Simulation summary

Pb₂Sb₂O₇ in No. 109 by HSE06 hybrid DFT -> computed VBM–CBM gap 0.0 eV
InHfTaO₆ in No. 102 by DD-r²SCANH with spin-orbit coupling -> computed VBM–CBM gap 5.4 eV